Calculated properties

H atom transfer from adsorbed CHCHNH2 to the Al-terminated Ni2Al3(10-11) surface, leaving CHCHNH*
functional: RPBE//rev-vdW-DF2
remark: not checked against measurements
ΔE of reaction with adsorbates at infinite separation: -0.81 eV

phosphosilicate glass with one P to eight Si (modelled as Si32P4O74), reaction P-O + CH3OH → P-OCH3 + H-O of one molecule with one P-O bond, at one 1.59 Å bond picked for a low transition state, with the attacked P bonded to 4 O, and the leaving O to 1 P and 1 Si at an angle of 136° to the bond
functional: r²SCAN on r²SCAN+rVV10 geometries
remark: the same calculation in r2SCAN+rVV10 missed its lab check on reaction energies; the glass is a bond-switching model
reaction energy relative to the gas-phase molecule and the pristine glass (negative = exothermic): -0.49 eV

surface reaction RuCl2(CO)3(ads) + AlH2(ads) → RuCl(CO)3(ads) + AlH2Cl(ads) on Al/Ru-terminated RuAl(110)
functional: rev-vdW-DF2
remark: this method puts whole depositions too far uphill
ΔE of reaction with adsorbates at infinite separation: -1.55 eV

Ni(tmeda)Cl2* + AlCl3* → Ni(tmeda)Cl* + AlCl4* on the Al-terminated NiAl(100) surface, tmeda: tetramethylethylenediamine
functional: rev-vdW-DF2
remark: this method puts whole depositions too far uphill
ΔE of reaction with adsorbates at infinite separation: 0.08 eV

CH3C(CH)OH(ads) → CH3C(CH)O(ads) + H(ads) on CoSi2(110) with mixed Co/Si termination
functional: optB88-vdW//rev-vdW-DF2
remark: not checked against measurements
ΔE of reaction with adsorbates at infinite separation: -0.69 eV

the reaction NH3* + F* → NH2* + HF* on Rh(100)
functional: RPBE//rev-vdW-DF2
remark: not checked against measurements
ΔE of reaction with adsorbates at infinite separation: 0.20 eV

cyclo[CH(SiH3)CHCHCHCH](ads) → cyclo[CH(SiH2)CHCHCHCH](ads) + H(ads) on Ni/Si-terminated NiSi(010), axes ordered b < a < c
functional: RPBE//rev-vdW-DF2
remark: not checked against measurements
ΔE of reaction with adsorbates at infinite separation: -0.42 eV

reaction HfH(cyclo[CCHCHCHCH])Cl* → Hf(cyclo[CCHCHCHCH])Cl* + H* on Hf/N-terminated HfN(100)
functional: r²SCAN+rVV10//rev-vdW-DF2
remark: this method puts whole depositions too far uphill
ΔE of reaction with adsorbates at infinite separation: 0.63 eV

CCCH2CC(O)O* dissociation into CCH2CC(O)O* and C* on Ir(100)
functional: rev-vdW-DF2
remark: not checked against measurements
ΔE of reaction with adsorbates at infinite separation: -0.57 eV

the reaction N2H4* → NH2NH* + H* on Pt(111)
functional: optB88-vdW//rev-vdW-DF2
remark: not checked against measurements
ΔE of reaction with adsorbates at infinite separation: 0.11 eV

reaction HI* + O* → OH* + I* on Si-terminated ZrSi2(021) (axes c < a < b)
functional: optB88-vdW//rev-vdW-DF2
remark: not checked against measurements
ΔE of reaction with adsorbates at infinite separation: -1.25 eV

otherwise adsorbate-free AlSb(110) surface, reaction H2(g) + Cl* → H* + HCl(g) (exchange with a surface group; the molecule's H atom bonds to the surface group's Cl atom, and the rest of the molecule stays on the surface) at a surface Al atom, a neighbouring Sb bears H, 1.61 nm² cell
functional: RPBE//r²SCAN+rVV10
remark: not checked against measurements
net reaction energy including product desorption, from separated reactants to separated products: 1.31 eV

dissociation of CHCHCCHCH* into CHCHCCHC* and H* on the Si-terminated HfSi(210) surface (lattice parameters b < c < a)
functional: r²SCAN+rVV10//rev-vdW-DF2
remark: not checked against measurements
ΔE of reaction with adsorbates at infinite separation: 0.18 eV

reaction CH2CHCH2* → CH2CHCH* + H* on Si-terminated MnP-type RhSi(011) (axes b < a < c) precovered with 6.3 Cl per nm², 1.58 nm² cell
functional: RPBE//rev-vdW-DF2
remark: not checked against measurements
ΔE of reaction with adsorbates at infinite separation: 0.02 eV

(100) surface of Si0.5Ge0.5 in the 2×1 reconstruction with one Cl at each end of every dimer, etch step (*Ge)2GeCl2 → the surface without it + GeCl2(g) (GeCl2 leaving; once the site has reacted with 1 HCl), at the Ge that starts bonded to Cl at 2.17, Cl at 2.18, Ge at 2.45 and Ge at 2.46 Å, whose 2.45 Å bond breaks, whose 2.46 Å bond breaks, 1.22 nm² cell
functional: HSE06-D3(BJ)//r²SCAN+rVV10 with a ωB97M-V cluster correction
remark: not checked against measurements; includes the strain of a crowded layer; one random arrangement of the alloy
reaction energy to the adsorbed final state, before desorption: 1.50 eV

the reaction BH3* + Br* → BH2* + HBr* on W(110)
functional: rev-vdW-DF2
remark: not checked against measurements
ΔE of reaction with adsorbates at infinite separation: 2.28 eV

CH2CHC(ads) → CHCHC(ads) + H(ads) on Ti5Si3(0001) with mixed Si/Ti termination
functional: rev-vdW-DF2
remark: not checked against measurements; the program warned about an electronic state
ΔE of reaction with adsorbates at infinite separation: -1.35 eV

Ge(111) terminated with one H per outermost Ge atom, etch step (*Ge)SiBr3 + Br(g) → *Ge• + SiBr4(g) (Br• breaking the last Si-Ge back bond, from the Si side), 1.25 nm² cell
functional: RPBE//r²SCAN+rVV10
remark: not checked against measurements; without the halogen atom's spin-orbit coupling
E_rxn at the best site found, isolated reactants to isolated products: -1.69 eV

α-phase Al2O3(0001) surface after hydroxylation, with an areal density of bridging OH of 15.3 nm⁻², reaction O-AlMe(OiPr)* + OH → O-Al(OH)(OiPr)* + Me (ligand's substitution by a radical; following O-H* + AlMe2(OiPr) → O-AlMe(OiPr)* + CH4; the grafted Al is bonded to one O and one OH of the surface), 1.37 nm² cell
functional: rev-vdW-DF2//r²SCAN+rVV10
remark: not checked against measurements
net reaction energy including product desorption, from separated reactants to separated products: -2.08 eV
ΔE_rxn from the separated reactants to the adsorbed products, prior to desorption: -2.35 eV
E_des of the gaseous product: 0.27 eV

Si(110) with a single hydrogen atom chemisorbed on each first-layer silicon atom, etch step (*Si)SiCl3 → *SiCl + SiCl2(g) (SiCl2 leaving; once the site has reacted with 2 HCl), 1.25 nm² cell
functional: rev-vdW-DF2//r²SCAN+rVV10
remark: not checked against measurements; may include the relief of strain in an etched pit; other bonds change too
reaction energy to the adsorbed final state, before desorption: -0.85 eV

amorphous SiOₓ with x = 1.75 (modelled as Si40O70), reaction Si-O + H2 → Si-H + H-O of one molecule with one Si-O bond, at one 1.65 Å bond picked for a low transition state, with the attacked Si bonded to 3 O and 1 Si, and the leaving O to 2 Si at an angle of 135° to the bond
functional: PBE0-D3(BJ) on r²SCAN+rVV10 geometries
remark: the same calculation in r2SCAN+rVV10 missed its lab check on reaction energies; the glass is a bond-switching model
reaction energy relative to the gas-phase molecule and the pristine glass (negative = exothermic): 0.52 eV

H-covered 4H-SiC(000-1) with one adatom bound to each topmost C, etch step (*Si)3CH + NF2(g) → (*Si)3C• + NHF2(g) (NF2• taking H), 0.98 nm² cell
functional: rev-vdW-DF2//r²SCAN+rVV10
remark: not checked against measurements; on the hexagonally stacked one of this polytype's two terraces; the product is barely a minimum
ΔE (separated reactants → adsorbed products): 0.55 eV
desorption energy of the gas-phase product: 0.53 eV

reaction Al(Me-amd)(CH3)2* → Al(CH3)2* + Me-amd* on Al/Cu-terminated η2-CuAl(001) (axes b < c < a), Me-amd: N,N'-dimethylacetamidinate
functional: rev-vdW-DF2
remark: this method puts whole depositions too far uphill
ΔE of reaction with adsorbates at infinite separation: -0.09 eV

non-crystalline Y2O3, reaction Y-O + NH3 → Y-NH2 + H-O of one molecule with one Y-O bond, lowest found in a search over such bonds
functional: r²SCAN on r²SCAN+rVV10 geometries
remark: the same calculation in r2SCAN+rVV10 missed its lab check on reaction energies; a learned potential made the glass; the search is unsure in glasses with a metal; includes a lasting rearrangement of the glass
reaction energy relative to the gas-phase molecule and the pristine glass (negative = exothermic): -0.32 eV

the reaction Mo(NH3)I2* → MoI2* + NH3* on Mo/N-terminated β-Mo2N(001)
functional: optB88-vdW//rev-vdW-DF2
remark: this method puts whole depositions too far uphill; the program warned about an electronic state
ΔE of reaction with adsorbates at infinite separation: -0.11 eV

non-crystalline GeSe2, reaction Ge-Se + H2O → Ge-OH + H-Se of one molecule with one Ge-Se bond, at one 2.4 Å bond picked as typical, with the attacked Ge bonded to 4 Se, and the leaving Se to 2 Ge at an angle of 101° to the bond
functional: rev-vdW-DF2 on r²SCAN+rVV10 geometries
remark: the same calculation in r2SCAN+rVV10 missed its lab check on reaction energies; a learned potential made the glass
reaction energy relative to the gas-phase molecule and the pristine glass (negative = exothermic): 0.54 eV

reaction Al(CH3CH(CH2)CH3)(hfac)* → Al(CH3CH(CH2)CH3)* + hfac* on Al/Cu-terminated θ-CuAl2(101), hfac: hexafluoroacetylacetonate
functional: optB88-vdW//rev-vdW-DF2
remark: this method puts whole depositions too far uphill; the surface itself rearranges
ΔE of reaction with adsorbates at infinite separation: 1.08 eV

HCOOH(ads) → COOH(ads) + H(ads) on Ru(10-15) with 2.2 nm⁻² of preadsorbed trimethylenemethane, 1.35 nm² cell, tmm: trimethylenemethane
functional: r²SCAN+rVV10//rev-vdW-DF2
remark: not checked against measurements; the layer rearranges into a lower form than its reference; an adsorbed state may be short-lived; the layer has a lower arrangement that the search missed; the search may have missed a lower arrangement of the layer
ΔE of reaction with adsorbates at infinite separation: -0.50 eV

amorphous SiBCN with 8% H (modelled as Si28B24N54C8H10), reaction B-C + CH3OH → B-OCH3 + H-C of one molecule with one B-C bond, at one 1.55 Å bond picked as typical, with the attacked B bonded to 2 N and 1 C, and the leaving C to 2 B and 2 Si at angles of 99°, 111° and 118° to the bond
functional: rev-vdW-DF2 on r²SCAN+rVV10 geometries
remark: the same calculation in r2SCAN+rVV10 missed its lab check on reaction energies; the glass is a bond-switching model; this glass's gap and easiest reactions may be those of defects
reaction energy relative to the gas-phase molecule and the pristine glass (negative = exothermic): -0.01 eV

reaction Zr(N(CH3)2)2* + H* → Zr(N(CH3)2)* + HN(CH3)2* on Al-terminated D023-ZrAl3(110)
functional: r²SCAN+rVV10//rev-vdW-DF2
remark: this method puts whole depositions too far uphill
ΔE of reaction with adsorbates at infinite separation: 0.68 eV

dissociation of adsorbed Mo(CO)5 into adsorbed Mo(CO)4 and CO on the Si-terminated Mo5Si3(110) surface
functional: rev-vdW-DF2
remark: this method puts whole depositions too far uphill; a ligand is bound by another atom than usual
ΔE of reaction with adsorbates at infinite separation: -0.86 eV

non-crystalline Si2N2O, reaction Si-N + HCl → Si-Cl + H-N of one molecule with one Si-N bond, at one 1.87 Å bond picked for a low product, with the attacked Si bonded to 1 O and 3 N, and the leaving N to 3 Si at angles of 89° and 153° to the bond
functional: r²SCAN on r²SCAN+rVV10 geometries
remark: the same calculation in r2SCAN+rVV10 missed its lab check on reaction energies; a learned potential made the glass
reaction energy relative to the gas-phase molecule and the pristine glass (negative = exothermic): -0.96 eV